r²SCAN+U run on K2BaPu3O12 (space group P-1, #2) finished: Ba quadrupolar coupling magnitude = 44.5 MHz, highest zero-field quadrupole resonance frequency of the Ba nuclei = 23.2 MHz
r2SCAN run on Ho12Pt7In (space group I4/mcm, #140) (remark: 4f levels left out) finished: calculated band-gap energy = 0.00 eV
r2SCAN run on ordered Ta1.5Nb0.5W (space group P4/mmm, #123) finished: unscreened Drude plasma energy = 6.94 eV, lowest of the three principal unscreened plasma energies = 5.39 eV, position of the lowest plasmon resonance = 23.33 eV, negative of the ratio of the real to the imaginary part of the permittivity at 633 nm = 0.19, solar-weighted absorptance of an optically thick sample = 35 %, visible light transmission (VLT) through a 10 nm film = 27 %
r2SCAN run on Cs2Pb(OH)6 (space group R-3, #148) finished: electron eff. mass (ab plane) = 0.62 m0, electron mass parallel to the c-axis = 0.51 m0